First-principles data

Calculations on CaRu2Zn2B [P4/mmm] with DFT (r2SCAN) yield a C$_{11}$ of 291 GPa, a C$_{12}$ of 46.9 GPa, a C$_{13}$ of 65.9 GPa, a C$_{33}$ of 170 GPa, a C$_{44}$ of 33.7 GPa and a C$_{66}$ of 39.6 GPa. Calculations on BaAg$_{3}$In$_{4}$ [P4/mmm] with DFT (r2SCAN) yield a C$_{11}$ of 79.7 GPa, a C$_{12}$ of 24.1 GPa, a C$_{13}$ of 47.7 GPa, a C$_{33}$ of 71.8 GPa, a C$_{44}$ of 20.3 GPa and a C$_{66}$ of 14.9 GPa. Calculations on V$_{2}$Ni$_{9}$Sn [P4/mmm] with DFT (r2SCAN) yield a C$_{11}$ of 304 GPa, a C$_{12}$ of 169 GPa, a C$_{13}$ of 169 GPa, a C$_{33}$ of 291 GPa, a C$_{44}$ of 114 GPa and a C$_{66}$ of 129 GPa. With DFT (r2SCAN), we obtain for Sn(AsO$_{4}$)F [Pnma] a C$_{11}$ of 162 GPa, a C$_{12}$ of 26.6 GPa, a C$_{13}$ of 22.4 GPa, a C$_{22}$ of 264 GPa, a C$_{23}$ of 33.6 GPa and a C$_{33}$ of 40.6 GPa. With r2SCAN+rVV10, we obtain for InAlP2Se8 [P222] (remark: elastically unstable) a C$_{44}$ of 2.1 GPa, a C$_{55}$ of 8.4 GPa and a C$_{66}$ of -0.8 GPa. Calculations on FePd$_{3}$ [Pmmn] with DFT (r2SCAN) yield a C$_{11}$ of 298 GPa, a C$_{12}$ of 126 GPa, a C$_{13}$ of 138 GPa, a C$_{22}$ of 267 GPa, a C$_{23}$ of 151 GPa and a C$_{33}$ of 267 GPa. Calculations on Mg$_{3}$CoPd$_{2}$In$_{3}$ [P$\bar{6}$2m] with DFT (r2SCAN) yield a C$_{11}$ of 135 GPa, a C$_{12}$ of 69.2 GPa, a C$_{13}$ of 56.3 GPa, a C$_{33}$ of 107 GPa and a C$_{44}$ of 44.4 GPa. Calculations on Pd$_{4}$Cu$_{3}$Ga$_{2}$ [P$\bar{3}$m1] with DFT (r2SCAN) yield a C$_{11}$ of 276 GPa, a C$_{12}$ of 140 GPa, a C$_{13}$ of 107 GPa, a C$_{33}$ of 280 GPa, a C$_{44}$ of 48.1 GPa and a C$_{14}$ of -33.7 GPa. With r2SCAN+U, we obtain for Ti2VO5 [Cmcm] a C$_{44}$ of 88.8 GPa, a C$_{55}$ of 78.1 GPa and a C$_{66}$ of 47.3 GPa. With r2SCAN+rVV10, we obtain for C$_{16}$H$_{24}$Cl$_{4}$CuN$_{2}$ [C2] a C$_{46}$ of 1.8 GPa. Calculations on NbV$_{2}$O$_{7}$ [Pa$\bar{3}$] with r2SCAN+U yield a C$_{11}$ of 148 GPa, a C$_{12}$ of 54.5 GPa and a C$_{44}$ of 27.0 GPa. Calculations on C$_{11}$H$_{11}$N$_{5}$O$_{4}$ [P$\bar{1}$] with r2SCAN+rVV10 yield a C$_{24}$ of -1.8 GPa, a C$_{25}$ of 0.4 GPa, a C$_{26}$ of 14.7 GPa, a C$_{34}$ of 2.9 GPa, a C$_{35}$ of 9.6 GPa and a C$_{36}$ of 1.7 GPa. Calculations on MgAl$_{2}$SiN$_{4}$ [I$\bar{4}$2m] with DFT (r2SCAN) yield a C$_{11}$ of 314 GPa, a C$_{12}$ of 132 GPa, a C$_{13}$ of 166 GPa, a C$_{33}$ of 260 GPa, a C$_{44}$ of 191 GPa and a C$_{66}$ of 159 GPa. Calculations on Na$_{2}$H$_{4}$Te$_{2}$O$_{7}$ [P$\bar{1}$] with DFT (r2SCAN) yield a C$_{44}$ of 13.3 GPa, a C$_{55}$ of 20.5 GPa, a C$_{66}$ of 14.6 GPa, a C$_{14}$ of -6.2 GPa, a C$_{15}$ of 3.1 GPa and a C$_{16}$ of -3.5 GPa. Calculations on post-perovskite CaSnO$_{3}$ with DFT (r2SCAN) yield a C$_{44}$ of 70.6 GPa, a C$_{55}$ of 52.6 GPa and a C$_{66}$ of 67.1 GPa. Calculations on Cs$_{2}$ZrAs$_{2}$ [Ibam] with r2SCAN+rVV10 (remark: elastically unstable) yield a C$_{11}$ of 28.3 GPa, a C$_{12}$ of 17.5 GPa, a C$_{13}$ of 12.0 GPa, a C$_{22}$ of 35.2 GPa, a C$_{23}$ of 8.3 GPa and a C$_{33}$ of 61.8 GPa. Calculations on C$_{19}$H$_{25}$NO$_{8}$ [P1] with r2SCAN+rVV10 yield a C$_{11}$ of 21.3 GPa, a C$_{12}$ of 7.9 GPa, a C$_{13}$ of 7.9 GPa, a C$_{22}$ of 25.2 GPa, a C$_{23}$ of 9.3 GPa and a C$_{33}$ of 20.3 GPa. With DFT (r2SCAN), we obtain for IrAl$_{5}$ [I4/mcm] a C$_{11}$ of 200 GPa, a C$_{12}$ of 53.1 GPa, a C$_{13}$ of 72.8 GPa, a C$_{33}$ of 303 GPa, a C$_{44}$ of 35.3 GPa and a C$_{66}$ of 68.6 GPa. Calculations on Sc$_{2}$Rh$_{2}$In [Immm] with DFT (r2SCAN) yield a C$_{44}$ of 19.8 GPa, a C$_{55}$ of 25.2 GPa and a C$_{66}$ of 27.4 GPa. With DFT (r2SCAN), we obtain for MgAg$_{2}$In [Fm$\bar{3}$m] a C$_{11}$ of 89.9 GPa, a C$_{12}$ of 75.3 GPa and a C$_{44}$ of 56.2 GPa. Calculations on C$_{20}$H$_{22}$N$_{4}$O$_{6}$S$_{2}$ [P$\bar{1}$] with r2SCAN+rVV10 yield a C$_{44}$ of 2.8 GPa, a C$_{55}$ of 4.7 GPa, a C$_{66}$ of 11.6 GPa, a C$_{14}$ of 1.9 GPa, a C$_{15}$ of 5.7 GPa and a C$_{16}$ of 11.8 GPa. Calculations on CaV$_{2}$F$_{12}$ [P$\bar{1}$] with r2SCAN+rVV10 yield a C$_{45}$ of 4.1 GPa, a C$_{46}$ of 0.6 GPa and a C$_{56}$ of -4.0 GPa. With DFT (r2SCAN), we obtain for Sc$_{6}$P$_{2}$SeS$_{3}$ [C2/m] a C$_{11}$ of 212 GPa, a C$_{12}$ of 40.5 GPa, a C$_{13}$ of 40.6 GPa, a C$_{22}$ of 179 GPa, a C$_{23}$ of 77.5 GPa and a C$_{33}$ of 174 GPa. Calculations on Mn$_{3}$NiAl$_{4}$ [P4/mmm] with DFT (r2SCAN) yield a C$_{11}$ of 210 GPa, a C$_{12}$ of 35.1 GPa, a C$_{13}$ of 78.9 GPa, a C$_{33}$ of 129 GPa, a C$_{44}$ of 127 GPa and a C$_{66}$ of 91.3 GPa. Calculations on C$_{22}$H$_{24}$Cd$_{2}$N$_{10}$O$_{12}$S$_{2}$ [P$\bar{1}$] with r2SCAN+rVV10 yield a C$_{45}$ of 0.8 GPa, a C$_{46}$ of -2.3 GPa and a C$_{56}$ of -0.5 GPa. With DFT (r2SCAN), we obtain for Ti$_{2}$IrPd [P4/mmm] a C$_{11}$ of 339 GPa, a C$_{12}$ of 108 GPa, a C$_{13}$ of 145 GPa, a C$_{33}$ of 301 GPa, a C$_{44}$ of 80.0 GPa and a C$_{66}$ of 49.3 GPa. Calculations on MnGe2O6 [C2/c] with r2SCAN+U yield a C$_{11}$ of 194 GPa, a C$_{12}$ of 80.2 GPa, a C$_{13}$ of 82.5 GPa, a C$_{22}$ of 179 GPa, a C$_{23}$ of 63.4 GPa and a C$_{33}$ of 195 GPa. With DFT (r2SCAN), we obtain for Ca$_{2}$Nb$_{3}$O$_{8}$ [C2/m] a C$_{11}$ of 213 GPa, a C$_{12}$ of 76.4 GPa, a C$_{13}$ of 87.5 GPa, a C$_{22}$ of 243 GPa, a C$_{23}$ of 115 GPa and a C$_{33}$ of 229 GPa. Calculations on Cu$_{2}$HgIn$_{2}$S$_{5}$ [Cm] with DFT (r2SCAN) yield a C$_{46}$ of -5.2 GPa. With DFT (r2SCAN), we obtain for Y7Al2Te2 [Imm2] a C$_{44}$ of 27.9 GPa, a C$_{55}$ of 44.5 GPa and a C$_{66}$ of 47.9 GPa. With r2SCAN+rVV10, we obtain for C$_{8}$H$_{8}$Br$_{2}$CdN$_{2}$S$_{2}$ [P$\bar{1}$] a C$_{24}$ of -2.8 GPa, a C$_{25}$ of -1.6 GPa, a C$_{26}$ of -0.4 GPa, a C$_{34}$ of -1.5 GPa, a C$_{35}$ of -5.8 GPa and a C$_{36}$ of 0.0 GPa. Calculations on C10H9ClO3 [P-1] with r2SCAN+rVV10 yield a C$_{44}$ of 3.7 GPa, a C$_{55}$ of 10.9 GPa, a C$_{66}$ of 13.2 GPa, a C$_{14}$ of 0.1 GPa, a C$_{15}$ of 4.1 GPa and a C$_{16}$ of -8.3 GPa.